First-principles data

[rev-vdW-DF2] (2×1)-reconstructed Si(100) surface with each dimer atom capped by a single H, band of the antisymmetric deformation of CH3 bonded to Al (4 modes per cell) at the reacting site after the step Si-H* + AlMe3 → Si-AlMe2* + CH4, cell area 1.2 nm² (remark: not checked against measurements; the product may have lower forms): IIR per cell (E ⊥ surface) = 4.6 km/mol
[transition-state theory on r2SCAN+rVV10] α-cristobalite SiO2(101) surface with a single-silanol density of 4.9 nm⁻², reaction O-Mo(NMe2)3* → O-MoH(NMe2)2* + MeN=CH2 (β-hydride elimination; following O-H* + Mo(NMe2)4 → O-Mo(NMe2)3* + HNMe2; the grafted Mo is bonded to one O of the surface), 1.63 nm² surface cell (remark: not checked against measurements; the products lie above the transition state): common logarithm of the reaction rate constant over the barrier (s⁻¹) at T = 100 °C = 2.9, common logarithm of the reaction rate constant over the barrier (s⁻¹) at T = 200 °C = 4.9, common logarithm of the reaction rate constant over the barrier (s⁻¹) at T = 300 °C = 6.2, common logarithm of the reaction rate constant over the barrier (s⁻¹) at T = 400 °C = 7.2
[r2SCAN-D4/SMD//B3LYP-D4 with no outer waters] aqueous conversion of [Zn(C2H8N2)2(H2O)2]²⁺ (octahedral, singlet, ligand bound by 4 amine N) to [Zn(C2H8N2)2(H2O)]²⁺ (trigonal bipyramidal, singlet, ligand bound by 4 amine N), balanced by liquid water; ligand, in any protonation state: ethylenediamine (remark: not checked against measurements): ΔG⦵ at 25 °C = -2.3 kJ mol⁻¹
[RPBE] C on the Si sublattice at the Σ5 (210)[001] symmetric tilt GB of NiSi2 with the fluorite structure, 1 solute atom per 1.30 nm² (remark: not checked against measurements; the cut leaves faces that lie above the crystal's plain ones): Rice-Wang change in cleavage work per impurity atom (negative when embrittling), impurity at its minimum-energy site on either cleaved surface = -0.14 eV
[r2SCAN+rVV10//rev-vdW-DF2] SiHN(C(CH3)(NCH(CH3)2))(CH(CH3)2) adsorbed on Ni-terminated δ-Ni2Si(100) (axes b < a < c) (remark: the same calculation in rev-vdW-DF2 missed its lab check): ΔE_form (ref. CH4(g), NH3(g), SiH4(g), H2(g)) = 4.36 eV
[rev-vdW-DF2] Al(acetylacetonato)(CH3)2 on a (110)-oriented Mo substrate, acac: acetylacetonate (remark: some starts fell apart, so it may be short-lived): length of the longest C-O bond within the adsorbed species = 1.43 Å, d_C–H of the adsorbed species = 1.16 Å
[r2SCAN with semicore states] amorphous In-Ga-Zn oxide (In:Ga:Zn = 1:2:1), Ga atom (bonded to 5 O at 1.83 to 2.25 Å), defect-free, quenched sample 3 (remark: such values missed their lab check; a learned potential made the glass): nuclear quadrupole coupling constant C_Q of ⁷¹Ga = -27.6 MHz
[HSE06-D3//r2SCAN+rVV10] AlMe2Cl adsorbed on Ge(110) with one H on each top Ge atom, 0.74 intact molecules per nm² (remark: not checked against measurements): adsorption energy with respect to 1/2 (AlMe2Cl)2(g) = 0.04 eV
[HSE06 on r2SCAN+rVV10 geometries] HfO2 (Pbcn, SG 60) with cerium at 9.38% of cation sites, no applied stress, one SQS realization with cell contents Hf29Ce3O64 (remark: not checked against measurements): calculated band gap Eg (counting any defect levels) = 4.07 eV
[a collision-limit estimate on PBE0-D3(BJ)] gas-phase reaction VEtCl3 → VCl3 + Et (remark: not checked against measurements): log10 of the upper-bound first-order rate constant (s⁻¹) in the high-pressure limit at 200 °C = 1.8, log10 of the upper-bound first-order rate constant (s⁻¹) in the high-pressure limit at 300 °C = 4.8, log10 of the upper-bound first-order rate constant (s⁻¹) in the high-pressure limit at 400 °C = 6.9
[ωB97M-V/SMD//B3LYP-D4] the second intermediate in the aqueous cleavage of the Si-O bond of SiF3-OSiH3 (a cluster model of SiO2) by water (helped by H2PO4⁻), 3 further explicit waters, etchant at 1 mol/L, associative path; at this point: adduct: Wiberg bond index of the Si–O bond to the leaving group = 0.65, central Si atomic charge (IAO) = 2.00 e, leaving-oxygen IAO charge = -1.01 e
[harmonic transition-state theory on optB88-vdW//rev-vdW-DF2] the reaction CH3C(CH3)O* → CH3CCH3* + O* on Al-terminated γ-TiAl(110) (remark: the same calculation in rev-vdW-DF2 missed its lab check on barriers; a lower minimum than the products' lies just after the saddle): log10 of the reverse reaction rate per site in s⁻¹ at unit coverages and 300 °C = 3.3
[CCSD(T)//PBE0-D3(BJ)] gas-phase reaction Al(MeCp)I2 → AlI2 + MeCp (remark: not checked against measurements): ΔH_298K of reaction = 320.8 kJ mol⁻¹
[DFT (r2SCAN)] indium zinc oxide (amorphous, 1 In per 1 Zn), In atom (bonded to 6 O; 3.58 Å from the defect) at interstitial H (charge -1; as H on metal; nearest metals In at 1.8 Å, Zn at 2.3 Å, Zn at 2.6 Å, Zn at 2.7 Å and In at 3.2 Å) (remark: such values missed their lab check, which had only other elements; a learned potential made the glass; usually not the lowest form at this charge): indium-115 quadrupolar coupling C_Q = 119 MHz, asymmetry ηQ of the quadrupole coupling tensor = 0.56
[r2SCAN-D4//ωB97X-D3(BJ)] gaseous HfCp2(OMe), name: bis(cyclopentadienyl)(methoxo)hafnium (remark: not checked against measurements; more diffuse functions might bind the anion more; the ion is at best metastable): AEA = 0.03 eV, vertical photodetachment energy of the anion = 0.09 eV
[r2SCAN+rVV10] H2O adsorbed on bare β-Si3N4(0001), coverage 0.67 per nm², intact (remark: not checked against measurements; the search probably missed a loosely bound state; the surface is metastable, as it has a lower form; at best metastable, as a reacted form is lower in r2SCAN+rVV10): adsorption energy (negative if bound) = 1.15 eV
[PBE0-D3(BJ)//ωB97X-D3(BJ)] the gas-phase dissociation NiCl2(cod) → NiCl(cod) + Cl, cod: 1,5-cyclooctadiene (remark: not checked against measurements; the double hybrid and the other functionals disagree): bond dissociation energy at 0 K = 2.69 eV
[DFT (r2SCAN)] Mo5Ge3C in P63/mcm, hexagonal, at the r2SCAN equilibrium geometry: Sharvin conductance per unit area through the (0001) plane = 0.681 ×10¹⁵ S/m², Sharvin conductance per unit area through the (10-10) plane = 0.368 ×10¹⁵ S/m², Sharvin conductance per unit area through the (11-20) plane = 0.373 ×10¹⁵ S/m², Sharvin conductance per unit area through the (10-11) plane = 0.575 ×10¹⁵ S/m²
[ωB97M-V//ωB97X-D3(BJ)] dipolar dissociation (DD) channel e⁻ + BHBr2 → H⁻ + [BBr2]⁺ + e⁻ (gas phase) (remark: not checked against measurements): thermochemical threshold at 0 K = 10.71 eV
[ωB97X-D3(BJ)] product complex for the gas-phase abstraction reaction MoOF4 + H → MoOF3 + HF, doublet spin state: distance between the Mo and F atoms whose bond is broken in the reaction = 2.30 Å, bond order (Mayer) of the Mo–F bond broken on going from reactants to products = 0.23, d(H–F) for the bond formed by the reaction = 0.94 Å, bond order (Mayer) of the H–F bond formed on going from reactants to products = 0.89
[PBEsol on HSE06 geometries] baddeleyite-type hafnium dioxide, Sn_Hf–H_i center, charge state 0, total spin 1/2, approximate point group C1 (remark: this charge is never the stable one): total spin-up minus spin-down population of the H atoms = 0.00 electrons, total spin-up minus spin-down population of the Hf atoms = 0.10 electrons, total spin-up minus spin-down population of the O atoms = 0.53 electrons, total spin-up minus spin-down population of the Sn atoms = 0.36 electrons
[DFT-PBEsol] interstitial C at the Σ9 (114)[1-10] symmetric tilt grain boundary in bcc W, one C atom per 0.21 nm² of boundary, pulled along its normal at 0 K with the lateral lattice held, 34-site bicrystal 4.5 Å across at its narrowest with boundaries 13 Å apart, strain counted from the clean bicrystal's length, tension positive: stress along the loading direction at 0% strain = -3.4 GPa, stress along the loading direction at 3% strain = 10.5 GPa, stress along the loading direction at 6% strain = 21.8 GPa, stress along the loading direction at 9% strain = 30.6 GPa, stress along the loading direction at 12% strain = 36.9 GPa, stress along the loading direction at 15% strain = 41.3 GPa
[PBEsol on HSE06 geometries] HfZrO4 in Pc, La on Hf's site, polar orthorhombic phase, Hf and Zr in alternate (001) planes, charge +2, spin 3/2, about C1 symmetry, nucleus: O with 2 Hf at 2.14 to 2.19 Å, 1 O at 2.29 Å and 1 Zr at 2.31 Å, with the most spin (remark: a lower, rearranged state exists; the defect's images may have set the spin's place): ¹⁷O A_iso = -11.3 MHz, electron–nuclear dipolar coupling constant T for ¹⁷O (A∥ = A_iso + 2T) = -24.1 MHz, ¹⁷O quadrupolar coupling constant CQ = -6.37 MHz, integrated spin magnetization in the atom's Voronoi volume = 0.497 electrons
[rev-vdW-DF2] SiHF2(ads) → SiHF(ads) + F(ads) on the Rh(111) surface: TS Si···F distance (bond cleavage) = 2.48 Å, transition-state imaginary-mode wavenumber with immobile slab atoms, sign dropped = 180 cm^-1, net Bader charge of the adsorbate at the transition state = 0.06 e, zero-point energy correction to the forward activation energy = -0.05 eV
[RPBE//rev-vdW-DF2] Al/Ir-terminated IrAl(110) with adsorbed Ir(C2H4)(CO)3 (remark: the same calculation in rev-vdW-DF2 missed its lab check): formation energy ΔEf with respect to solid iridium and gaseous CH4, H2O and H2 = 6.85 eV
[transition-state theory on optB88-vdW//r2SCAN+rVV10] pristine TiN(100), reaction [C2H3O2]* + Zr(NMe2)4 → NMe2* + [C2H3O2]Zr(NMe2)3* (Zr(NMe2)4 = tetrakis(dimethylamido)zirconium) at a full inhibitor layer of acetic acid (bound by AcOH → C2H3O2* + ½ H2; 5.6 per nm²), less one molecule per cell,, lateral cell area 1.78 nm², under 10 Pa of gas (remark: not checked against measurements; from a constrained structure, not a true saddle; the top may be a constrained point on the way into the layer; with estimated vibrations): log10 of the reverse rate constant in s⁻¹ at 250 °C = 12.7
[r2SCAN + Boltzmann transport] CaNi2Ge2 in I4/mmm, tetragonal (remark: this method missed its lab check): electron-phonon resistivity at 295 K along [100] = 19.4 μΩ·cm, ρc(295 K), phonon-limited = 16.4 μΩ·cm, direction-averaged phonon-limited resistivity at 295 K = 18.3 μΩ·cm
[HSE06 on r2SCAN geometries] InAs (F-43m) with Si replacing 3.7% of the As atoms (6.6×10²⁰ cm⁻³), neutral dopants in a periodic supercell, lattice constants fixed at the undoped r2SCAN+rVV10 values, without SOC (remark: this method missed its lab check): calculated bandgap shift upon doping, measured between the host-like band edges = -0.039 eV
[scalar-relativistic LDA] neutral F atom interacting with a neutral Cu atom in vacuum, lowest state identified, atoms colliding head-on, vs. initial relative kinetic energy (remark: not checked against measurements): distance of closest approach r0 at E = 1000 eV = 0.3979 Å, distance of closest approach r0 at E = 3000 eV = 0.2559 Å
[DFT (LDA)] m-ZrO2 (P21/c) with 12.5 cat.% Si clustered on adjacent cation sites, no applied stress or strain, modeled with a Zr28Si4O64 cell (remark: not checked against measurements): ⟨ε∞⟩ = 5.04
[RPBE//r2SCAN+rVV10] (0001) surface of GaN, three quarters of its topmost gallium atoms capped by NH2 and the remainder by NH3, after exchanging 8.6 NH2 per square nanometer for fluorine, removal of one surface atom as GaF3(g), 1.05 nm² surface cell (remark: not checked against measurements; an upper bound; the polar slab has an unscreened field): E_rem, lowest value among the sites found, any ligands sourced from the surface = 5.33 eV
[hybrid DFT (HSE06)] an N vacancy near the interface of Si4O5N2 on Si(001), 1.7 Å into the amorphous Si4O5N2 from interface 1, at a site bonded to 3 Si (remark: one site in one model; one charge is only metastable; a lower state of another sort isn't counted; this method missed its lab check; includes rebonding): configuration coordinate displacement ΔQ for the +1/0 transition = 7.5 amu^½ Å